Q: What does LC-ωPBE-D3(BJ)/SMD//B3LYP-D4 give for the wet-etch reaction in which aqueous HF2⁻ breaks the Ge-Ge bond of germanium modeled as a Ge(GeH3)(OH)F-GeH3 cluster (3 added explicit waters, c(etchant) = 1 mol/L, along the associative path) (remark: this method missed its lab check; the change with temperature is unreliable; ωB97M-V's barriers for Ge and SiGe are far above those from measured etch rates)?
A: The log10 of the Eyring rate constant per bond (s⁻¹) at 80 °C and 1 M etchant is -10.3.

Q: What does r²SCAN-D4/SMD//B3LYP-D4 give for the aqueous cleavage of the Si-Br bond of Si(SiH3)3-Br (a cluster model of silicon after a halogen's etch) by acid hydrolysis with H3O⁺ (6 further explicit waters, etchant at 1 mol/L, associative path) (remark: this method missed its lab check; the change with temperature is unreliable; probably too high, as the hydronium must stay beside the bond)?
A: The log10 of the Eyring rate constant per bond (s⁻¹) at 80 °C and 1 M etchant is 5.7 and the log10 of the Eyring rate constant per bond (s⁻¹) at 160 °C and 1 M etchant is 5.1.

Q: What does DLPNO-CCSD(T)/CBS//B3LYP-D4 plus ωB97M-V/SMD solvation give for the oxidation of the Si-Si bond in the silicon cluster model Si(SiH3)(OH)2-SiH3 by H2O2 in aqueous solution (oxidation in a single concerted step, etchant 1 M, no additional explicit water) (remark: this method missed its lab check; the change with temperature is unreliable)?
A: The log10 of the Eyring rate constant per bond (s⁻¹) at 80 °C and 1 M etchant is -5.1.

Task: estimate the ωB97M-V/C-PCM//B3LYP-D4 result for HF2⁻ attack on the Si-O bond of the SiF3-OAl(OH)3⁻ cluster, a model of Al silicate, in water (3 added explicit waters, c(etchant) = 1 mol/L, along the associative path) (remark: this method missed its lab check; the change with temperature is unreliable; continuum solvation is poor at so high a charge; another path, with a much lower barrier, may be taken instead; the metal has fewer neighbors than in many solids, so may react far more easily than its film; the metal may hold too few waters; forms with a further bridge, which can be much lower, were left out).
Answer: log10 of the Eyring rate constant per bond (s⁻¹) at 80 °C and 1 M etchant 5.6